Computed values

[DFT (r2SCAN)] Ru4AgPt3Al8 (space group I4/mmm): volume = 14 Å^3/atom
[LDA+U] BaCoSe2O8 (space group R-3), spins parallel: volume = 13 Å^3/atom